HSE gives the point defect V_{In} in zinc-blende indium(III) phosphide (charge -2, spin 1/2, about C3v symmetry, nucleus: P with 4 In at 2.56 to 2.58 Å, 4.08 Å from the atom with the most spin, mean of 3 alike) (remark: the isotropic part lacks core polarization) an A_iso(³¹P) of 35.0 MHz and a ³¹P dipolar HFC A_dip (A∥ = A_iso + 2A_dip) of 14.7 MHz.